Computed values

- InGaZnO₄ in a low-density amorphous state at 4.75 g/cm³, hydroxyl's O at interstitial H (charge +1): r2SCAN with half a core hole (remark: such values missed their lab check; a learned potential made the glass; some sites include a lasting rearrangement of the glass) shift of the onset of the O K-edge absorption (relative to the same atom without the defect, mean over the 3 sites where it's bonded to 2 In) 2.16 eV, site-averaged O K-edge onset shift ΔE_onset for O bonded to 2 In and 1 Zn (3 sites, relative to the same atom in the defect-free cell) 2.37 eV, site-averaged O K-edge onset shift ΔE_onset for O bonded to 1 In and 2 Zn (6 sites, relative to the same atom in the defect-free cell) 2.26 eV, mean O K-edge XAS centroid shift over 16 sites, relative to the same atom in the defect-free structure 1.32 eV, O K-edge XANES centroid shift vs. the same atom without the defect (min of 16 sites) 1.00 eV, shift in the centre of gravity of the O K-edge absorption with respect to the same atom in the absence of the defect, maximum across 16 sites 2.06 eV